DFT results

Calculations on Ag4Al3GaS8 (C2) with HSE06 yield a mixing enthalpy with respect to I-42d AgGaS2 and I-42d AgAlS2 of 0.586 meV per atom.